Calculated properties

Crystal  Space group  System  Method  Energy relative to the R3 order [meV/atom]
GaAl3O6  R-3  R-3 order with 12% unlike pairs  DFT-PBE  1.401